Calculated properties

K6AlO3 (space group P-1) (wavelength: 633, thickness: 10) was studied in PBEsol, from the optical spectrum, where its ħω_p (Drude) equals 2.04 eV. Within r²SCAN, Pb$_{4}$Sn$_{2}$VSbO$_{13}$(001) (space group P2$_{1}$) is found to have a γ$_{surf}$ of 0.9 J m-2. Within r2SCAN+DMFT at 600 K, NaLaRh$_{2}$O$_{6}$ (space group Pmn2$_{1}$) (double counting: following, bands: r2scan, kelvin: 600) (remark: with mostly assumed scattering) is found to have an electronic thermal conductivity κ$_{e}$ in the paramagnetic state at 600 K from DMFT of 4.1 W/(m·K). BiAsTe2S (space group R3m) was studied in HSE06, where its calculated band gap E$_{g}$ equals 0.6 eV. Within Boltzmann equation in PET-MAD, on a structure that the potential relaxed and DFT didn't, zinc selenate (ZnSeO$_{4}$) (space group I-4) (temperature: 300) is found to have a relative coherence contribution to the lattice thermal conductivity at room temperature (BTE, machine-learned potential) of 14.15 %, a fraction of the scattering of heat-carrying phonons arising from four-phonon (4ph) processes at room temperature in a Boltzmann transport calculation with a machine learning interatomic potential (MLIP) of 56.9 %, a phonon mean free path at which the normalized cumulative κ$_{L}$ reaches 0.5 (BTE with an MLFF, T = 300 K) of 10.8 nm, a κ$_{L}$ along a at room temperature (MLIP, BTE) of 1.65 W/(m·K), a κ$_{lat}$ along the b axis at room temperature from the phonon Boltzmann equation with a machine-learned potential of 1.65 W/(m·K) and a c-axis κ$_{lat}$ at room temperature from Boltzmann transport with a machine-learned force field of 1.21 W/(m·K). Within rev-vdW-DF2, ScOs$_{2}$C (space group Immm) is found to have a volumetric mass density of 12.65 g/cm3 and an electronic DOS g(E$_{F}$) of 0.593 per eV per atom. Within Boltzmann equation in the hybrid HSE06, defect chalcopyrite manganese thiogallate (remark: without scattering by spins) is found to have an anisotropy factor κ$_{lat}$(max)/κ$_{lat}$(min) at room temperature from the BTE with the HSE06 hybrid functional of 1.44, a smallest eigenvalue of κ$_{lat}$ (HSE06, phonon BTE, T = 300 K) of 10.26 W/(m·K) and a HSE06 lattice thermal conductivity κ$_{lat}$ at room temperature, averaged over x, y and z of 11.76 W/(m·K). ScAsTe3 (space group Pnma) was studied in r2SCAN+rVV10, where its ΔE$_{f}$ equals -0.7 eV/atom. vanadium monoxide (VO) (space group Pmmn) was studied in HSE06, on the structure from r2SCAN+U, where its HSE06 electronic dielectric constant equals 5.51. tin monosulfide (SnS) (space group P-43m) was studied in r2SCAN+rVV10, where its volumetric mass density equals 4.91 g/cm3, its decomposition energy (negative if stable) equals 80 meV atom⁻¹ and its cohesive energy per atom equals 3.71 eV/atom. As measured, SnS (Pnma) has a density of 5.08 g/cm³ (288 to 298 K) and a cohesive energy of 682 kJ/mol (heats of formation). Bi$_{2}$PTe$_{3}$I$_{3}$ (space group P31m) was studied in HSE06 with spin-orbit coupling, where its HSE06-calculated overall uniaxial share of spin polarisation at the conduction band edge equals 50 %, its HSE06 VBM valley splitting equals 0.000 meV and its HSE06 lowest direct band gap minus fundamental band gap, both including spin–orbit coupling equals 0.01 eV. Within HSE06, Ag5Mn4Ga5CrTe15 (space group Cm) is found to have a largest atomic magnetic moment of 4.49 Bohr magnetons and a ferromagnetic stabilization energy relative to the lowest competing magnetic order of -14 meV per magnetic atom. Within r²SCAN, Sc$_{7}$Ti$_{2}$TaN$_{10}$ (space group P-1) is found to have a volumetric mass density of 5.63 g/cm3, a decomposition energy (negative if stable) of 16 meV atom⁻¹, a cohesive energy per atom of 6.72 eV/atom and an electronic DOS g(E$_{F}$) of 0.24 per eV per atom. Within r²SCAN, VP4 (space group C2/c) is found to have a 1/α at 30.4 nm (TDDFT) of 93.2 nm, a 1/α at 58.4 nm (TDDFT) of 19.2 nm, a reflectance at a wavelength of 30.4 nm from time-dependent density functional theory of 0.19 % and a reflectance at a wavelength of 58.4 nm from time-dependent density functional theory of 21.6 %. Within r²SCAN, the (013) surface of GeOS (space group I212121) is found to have a γ$_{surf}$ of 0.6 J m-2. Mg$_{2}$CdAs$_{2}$(112) (space group I4$_{1}$/acd) was studied in r²SCAN, where its γ$_{surf}$ equals 0.5 J m-2.